crystal, symmetry, theory, E_form [eV/atom]
KIn2Ga, No. 216, GGA-PBEsol, 0.02